When Y5NiRh4 (P4/mmm) is calculated with r²SCAN, the 4d-projected electron count per Y site in the occupied bands is 2.0, the occupied Y 4d band centre relative to EF is -2.48 eV, the 3d-projected electron count per Ni site in the occupied bands is 8.9, the occupied Ni 3d band centre relative to EF is -1.79 eV, the 4d-projected electron count per Rh site in the occupied bands is 8.4 and the occupied Rh 4d band centre relative to EF is -2.48 eV.
When Fe3CrSb2(PO4)6 (R3) is calculated with r²SCAN+U, the 3d-projected electron count per Fe site in the occupied bands is 5.6, the band center ε_3d − E_VBM of occupied Fe states is -6.20 eV, the 3d-projected electron count per Cr site in the occupied bands is 4.0, the band center ε_3d − E_VBM of occupied Cr states is -2.07 eV, the 5s-projected electron count per Sb site in the occupied bands is 1.8 and the band center ε_5s − E_VBM of occupied Sb states is -6.46 eV.